First-principles data

formula, symmetry, system, theory, remark, ⟨d(C–O)⟩ over 2 O neighbors of the defect C [Å]
monoclinic HfO₂, No. 14, "Lu_Hf–C_O complex, defect charge +3, O site with CN = 3, C1 point symmetry", RPBE at r2SCAN's lattice, the structure may be metastable in r2SCAN, 1.330